| Crystal | Symmetry | Case | Theory | Remark | Result |
|---|---|---|---|---|---|
| beta-gallium sesquioxide | - | Li(Ga) defect, charge 0, spin 1, on the Ga site with 4 O at a mean 1.84 Å, about C1 symmetry, nucleus: Ga with 6 O at 1.93 to 2.06 Å, 2.02 Å from the atom with the most spin, mean of 2 alike | PBEsol on HSE06 geometries | the isotropic part lacks core polarization | gallium-69 contact hyperfine constant -35.1 MHz; b(⁶⁹Ga) (axial hf term, A∥ = a + 2b) -0.35 MHz |
| amorphous In-Ga-Zn-O (In:Ga:Zn = 1:1:2) | - | O atom (bonded to 1 In, 1 Ga and 1 Zn; 3.72 Å from the defect) at interstitial H (charge +1; as a hydroxyl; nearest metals Zn at 2.4 Å, Zn at 2.4 Å, Zn at 2.5 Å, In at 2.7 Å and Zn at 2.8 Å) | HSE06 on r²SCAN geometries | such values missed their lab check; a learned potential made the glass; includes a lasting rearrangement of the glass | ¹⁷O NMR quadrupolar coupling parameter C_Q 5.14 MHz |
| reaction IrCp(CO)2* + O* → IrCp(CO)* + CO2* on Ir(111) precovered with 5.0 O per nm² | - | A = 1.61 nm² | harmonic transition-state theory on rev-vdW-DF2 | this method missed its lab check on clean surfaces' barriers; an adsorbate's ring lies on the surface, and has nearly left its metal; may be too fast, as any rise to the separated fragments isn't counted | log10(kf/s⁻¹) at 200 °C, per site at unit coverages -3.9; log10(kf/s⁻¹) at 300 °C, per site at unit coverages -0.8; log10(kf/s⁻¹) at 400 °C, per site at unit coverages 1.3 |
| CuAu-ordered GaAlAs2 | #115 | Mn(i) defect, alloy with ordered site occupancies | HSE06 | - | nearest-neighbour Mn–As distance, charge state +2 2.51 Å; nearest-neighbour Mn–As distance, charge state +1 2.45 Å |
| amorphous Ga-Zn oxide (Ga:Zn = 1:1) | - | O atom (bonded to 4 Zn at 1.88 to 2.02 Å), defect-free, quenched sample 5 | HSE06 on r²SCAN geometries | such values missed their lab check; a learned potential made the glass | ¹⁷O NMR quadrupolar coupling parameter C_Q 3.58 MHz |
| clean c(4×4)β-reconstructed AlAs(001) surface | - | reaction GaCl(g) → GaCl* (adsorption of a growth species), simulation cell of area 1.28 nm² | RPBE//r²SCAN+rVV10 | not checked against measurements; a bond of the slab itself opens | adsorption energy, negative values indicate binding -0.27 eV |
| amorphous In-Zn mixed oxide with a molar In-to-Zn ratio of 1:5 | - | Zn atom (bonded to 4 O; 3.56 Å from the defect) at an O vacancy (charge +2; the missing O was bonded to 1 In and 3 Zn; nearest metals Zn at 2.0 Å, Zn at 2.2 Å, Zn at 2.5 Å, In at 2.6 Å and In at 3.3 Å) | r2SCAN | not checked against measurements; a learned potential made the glass; without the cell's charged background, about 0.2 eV higher per unit of positive charge; with the core hole its sign may differ | initial-state Zn 1s core-level binding energy shift relative to the Zn average in the defect-free film 0.34 eV; initial-state contribution to the Zn 1s binding energy shift, referenced to the same atom with no defect present 0.13 eV |
| monoclinic zirconium(IV) oxide | #14 | Se(O) defect, 3-coordinate O site, mean O–Zr bond length 2.09 Å, spin-only moments 0 μB (charge +4) and 1 μB (charge +3), charge +4 in a higher-lying local minimum | HSE06 | it has rearranged away from the named sites; one charge is never the lowest (negative U); such values missed their lab check | relaxation energy in charge state +4, from the equilibrium geometry of charge state +3 2.06 eV; dimensionless Huang–Rhys coupling constant S for the defect relaxing in charge state +4 from its charge +3 geometry 39; effective phonon energy at charge +4, +4/+3 configuration coordinate 50 meV; relaxation energy in charge state +3, from the equilibrium geometry of charge state +4 1.55 eV; dimensionless Huang–Rhys coupling constant S for the defect relaxing in charge state +3 from its charge +4 geometry 67; effective phonon energy at charge +3, +4/+3 configuration coordinate 20 meV |
| wurtzite aluminium nitride | - | nearest-neighbor Y(Al)–Be(Al) pair, charge 0, spin 1/2, about C1 symmetry, nucleus: N with 1 Be at 1.83 Å, 2 Al at 1.92 to 1.94 Å and 1 Y at 2.19 Å, with the most spin | HSE06 | - | smallest-magnitude principal value of the ¹⁴N hyperfine tensor 1.50 MHz; ¹⁴N A-tensor eigenvalue of intermediate magnitude 1.61 MHz; A(¹⁴N) principal value (largest in magnitude) 99.4 MHz; core contribution to A_iso(¹⁴N) -32.6 MHz |
| amorphous In-Ga-Zn-O (In:Ga:Zn = 3:2:1) | - | Ga atom (with a share of the trapped electrons; neighbours O at 1.90 and 1.90 Å; nearest metal Zn at 2.55 Å; 2.42 Å from the defect) at an O vacancy holding one H (charge -1; as H on metal; the missing O was bonded to 2 In and 1 Ga; nearest metals In at 1.9 Å, In at 2.1 Å, Ga at 2.4 Å, Ga at 3.3 Å and Ga at 3.4 Å) | LAK ΔSCF on r²SCAN geometries | not checked against measurements; a learned potential made the glass; it may ionize in a larger cell; metals trap two of the electrons, and in HSE06 such forms are almost never as stable as charge +1; without the cell's charged background, about 0.2 eV higher per unit of positive charge | gallium 2p core-level binding energy minus its mean value in the film without defects -0.40 eV |
| individual aluminum atom adsorbed on the (110) surface of molybdenum under an equibiaxial compressive strain of 3% | - | - | r²SCAN+rVV10 | - | nearest-neighbor Mo distance at the saddle point of the minimum-barrier hop 2.54 Å; vertical distance above the clean surface's outermost atom at the saddle of the minimum-barrier hop 2.08 Å; net Bader charge at the saddle point of the lowest-energy hopping path 0.62 e; abs(μ_spin) on the adatom (Hirshfeld, easiest-hop saddle) 0.00 μ_B |
| freestanding (110)-oriented film of GeO2 in the α-PbO2 structure (Pbcn, 4 cation layers thick) | - | reference cell for hkl: 4.3 × 5.3 × 4.8 Å, adsorbate loading per face: 2 H2O per 33 Å² | r²SCAN+rVV10 | not checked against measurements | average bond length of 3-fold coordinated surface O 1.90 Å; mean QTAIM charge of surface O with 3 nearest-neighbour cations -1.30 e; avg. M–OH bond length (surface OH, bound to 1 cation) 1.82 Å; mean Bader charge qB of surface OH ligands bound to 1 metal centre -0.61 e; average metal–OH bond length of surface μ_2-OH 1.92 Å; avg. OH Bader charge (at the surface, bound to 2 cations) -0.63 e |
| clean InP(110) surface with an adsorbed Mn_2 cluster | - | lowest-energy isomer identified, without surface reaction | rev-vdW-DF2 | the same calculation in r2SCAN+rVV10 missed its lab check; an atom lies within the surface; a much lower form may have been missed; rests on an intact structure that is metastable against reacting with the surface; the heaped form may be barely stable, or a saddle | average binding energy per atom of the supported cluster, free-atom reference (positive = bound) 2.71 eV |
| interstitial Ga near the interface of amorphous Al2O3 on amorphous InGa3Zn2O8 | - | 6.8 Å into the amorphous InGa3Zn2O8 from interface 1, bonded to 4 O at charge +3, bonded to 1 In + 3 O at charge +1 | HSE06 | one site in one model | net magnetic moment (spin only) in charge state +3 0.00 μ_B; d(Ga–O), shortest bond of the Ga atom, q = +3 1.816 Å; IAO charge of the Ga atom, charge state +3 1.06 e |
| clean Ge(001)-2×1 | - | reaction SiH2Cl2(g) → SiHCl2* + H* (dissociative adsorption; SiHCl2 goes to the B atom and H to the Ge atom) at the two atoms of one dimer (bare Ge and bare B), 2.56 nm² cell | r²SCAN+rVV10 | the saddle covers only a later part of the step | ΔE_ZPE for the forward barrier, measured from the beginning of the path -0.02 eV; ΔE_ZPE of the TS with respect to the separated reactants -0.01 eV |
| O vacancy decorated with NH near the interface of amorphous ZrO2 on amorphous Al2O3 | - | within non-crystalline Al2O3, 0.1 Å from interface no. 1 | HISS | one site in one model; shallow levels aren't counted | preferred charge state for a Fermi level at the valence band top of amorphous ZrO2 2 e; charge state of lowest formation energy at the conduction band minimum of amorphous ZrO2 0.00 e |
| Ru in place of one Ti atom 3.1 Å below the Si/Ti-terminated TiSi(210) surface | - | axes b < c < a | rev-vdW-DF2 | - | height h of Ru above the top atoms of the bare surface -3.12 Å; shift of Ru from its lattice site 0.14 Å; distance from the ruthenium atom to its nearest silicon neighbor 2.48 Å; distance from the ruthenium atom to its nearest titanium neighbor 2.97 Å; QTAIM charge of Ru -0.59 e; largest atomic displacement in the host lattice 0.13 Å |
| cobalt metal | #194 | brittle cleavage along a (0001) sheet of Ta solutes occupying Co lattice sites, 4.78 Ta atoms/nm² (1 per 4 primitive surface cells), charge-neutral supercell, cleaved between atomic layers 1.98 Å apart, Ta on the relaxed cleavage surface | PBEsol | - | E_vac − EF (of the face with Ta) 4.91 eV |
| diamond cubic elemental silicon | #227 | nearest-neighbor Sn(Si)–S(Si) pair, charge +1, spin 1/2, about C3v symmetry, nucleus: Si with 4 Si at 2.36 Å, 5.85 Å from the atom with the most spin, mean of 3 alike | DD-PBE0 on HSE06 geometries | probably depends on the cell's size; the isotropic part lacks core polarization | ²⁹Si Fermi contact term -13.6 MHz; anisotropic HF interaction constant b for ²⁹Si (defined by A∥ = a + 2b) -0.35 MHz |
| an extra Sb atom in amorphous AlN | - | Fermi level at mid-gap | HSE06 on r²SCAN geometries | not checked against measurements; a learned potential made the glass | ground-state charge state 1 e |
| pentatitanium trisilicide | #193 | Ge(i) defect | r2SCAN | not checked against measurements; it pushes an atom of Si off its site | E_sol(Ge) vs. bulk Ge -0.10 eV |
| Ni(cyclo[C(CHCH3)CHCHCHCH]) adsorbed on Ni/Si-terminated NiSi(010) (axes b < a < c) | - | - | rev-vdW-DF2 | a bond is so stretched that an adsorbate may be little more than its pieces | shortest Ni–Si bond length between adsorbate and surface 2.18 Å; minimum Ni-Ni bond length between adsorbate and surface 2.40 Å; shortest C–Si bond length between adsorbate and surface 1.94 Å; shortest C–Ni bond length between adsorbate and surface 2.17 Å; largest C-C bond length inside the adsorbate 1.55 Å |
| abstraction reaction MoI4 + CH3 → MoI3 + CH3I in the gas phase | - | - | r²SCAN-D4//ωB97X-D3(BJ) | the same calculation in ωB97M-V missed its lab check on transition metals' reaction enthalpies | reaction enthalpy ΔHr (298 K) 15.1 kJ/mol |
| gas-phase ion-pair formation e⁻ + Cu(NMe2)2 → Cu(NMe2)⁻ + NMe2⁺ (rearranged) + e⁻ | - | - | ωB97M-V//ωB97X-D3(BJ) | not checked against measurements | minimum energy thermochemically required for the reaction at 0 K 7.41 eV |